Compound; Case; Theory; Remark; Transverse ordinary magnetoresistance Δρ/ρ0 (three-axis mean, B × mean free path = 100 T·nm) [%]; Transverse ordinary magnetoresistance Δρ/ρ0 (three-axis mean, B × mean free path = 1000 T·nm) [%]; Longitudinal orbital MR (three-axis average, field × mean free path = 100 T nm) [%]; Longitudinal orbital MR (three-axis average, field × mean free path = 1000 T nm) [%]
body-centered cubic Ta; r2SCAN structure; r2SCAN + Boltzmann transport with a constant mean free path; not checked against measurements; 0.16; 9.3; 0.071; 2.6